Calculated properties

Calculations on one Se atom on free-standing monolayer h-BN, single B vacancy with 3 rim atoms replaced by O with RPBE-D3(0) on r2SCAN+rVV10 geometries (remark: r2SCAN+rVV10 missed the one such barrier measured; bonds of the sheet break open; the atom probably desorbs more easily than it passes; partly strain, at r2SCAN+rVV10's lattice constant) yield an energy barrier for passing through the sheet from the landing site of 3.23 eV.
Calculations on one Cd atom on a free-standing octahedral (1T) ZrS$_{2}$ monolayer missing one S atom from the upper face and a nearest S atom from the lower face with rev-vdW-DF2 on r2SCAN+rVV10 geometries (remark: not checked against measurements; the empty opening is metastable) yield an energy barrier for passing through the monolayer from the landing site of 1.55 eV.
Calculations on Cd adatom on a free-standing 1H-MoTe$_{2}$ monolayer containing a single top-layer Te vacancy with r2SCAN+rVV10 (remark: not checked against measurements; assumes that the spin changes freely) yield a top-to-bottom penetration barrier (E$_{b}$) from the as-landed adsorbed state of 3.37 eV and an E$_{b}$(bottom→top) through the sheet, referenced to the landing site of 2.10 eV.
Calculations on single Cs atom on unsupported 1H-phase WSe$_{2}$ monolayer with one substitutional O at an upper-face Se site with rev-vdW-DF2 on r2SCAN+rVV10 geometries (remark: not checked against measurements) yield a top-to-bottom penetration barrier (E$_{b}$) from the as-landed adsorbed state of 10.58 eV and an E$_{b}$(bottom→top) through the sheet, referenced to the landing site of 9.98 eV.